## monoclinic HfO₂(1̄11), initially bare, with O replaced by 2 F at 0.8 per nm², recoil ejection of HfF from the surface, kick along the outward normal to the group HfF as a whole with ligands that it shared with its neighbours, which has 5 Hf-O, 1 Hf-F and 1 F-Hf bonds to the surface and whose Hf lies 1.23 Å below the highest atom, 1.31 nm² cell at 0 K, one trajectory after a recoil of 19.28 eV, the departing fragment being the kicked atoms with any ligands that hung on them, less any that have broken away
r2SCAN molecular dynamics results
remark: may be off, as the trajectory didn't conserve energy well
magnetic moment within the departing fragment's atomic spheres (at 146.69 fs): 0.00 μB
magnetic moment within the departing fragment's atomic spheres (at 186.24 fs): 0.00 μB
magnetic moment within the departing fragment's atomic spheres (at 226.66 fs): 0.00 μB
magnetic moment within the departing fragment's atomic spheres (at 275.3 fs): 0.00 μB
magnetic moment within the departing fragment's atomic spheres (at 327.47 fs): 0.00 μB